At the r²SCAN level, an O atom (bonded to 4 Zn; 2.26 Å from the defect) at interstitial H (charge +1; as a hydroxyl; nearest metals Zn at 2.2 Å, Zn at 2.4 Å, Zn at 2.4 Å, Zn at 2.5 Å and Zn at 3.2 Å) in amorphous In-Ga-Zn oxide (In:Ga:Zn = 2:1:3) (remark: not checked against measurements; a learned potential made the glass; includes a lasting rearrangement of the glass; without the cell's charged background, about 0.2 eV higher per unit of positive charge; with the core hole its sign may differ) shows an initial-state ΔBE(O 1s) vs. the O mean in the defect-free film of 0.03 eV and an O 1s binding energy shift in the initial-state approximation, relative to the same atom without the defect of 0.28 eV.

According to r2SCAN+rVV10, AlN(0001), with NH2 on three in four of the top Al atoms and NH3 on the rest, after adsorbing 2.0 HF per nm² (1.00 nm² cell) (remark: the polar slab has an unscreened field) has a mean Bader charge before the modification, lifted surface N bonded to 1 H of the added atoms of -1.51 e and a ⟨q$_{Bader}$⟩ after modification, lifted surface N bonded to 1 added H of -1.11 e.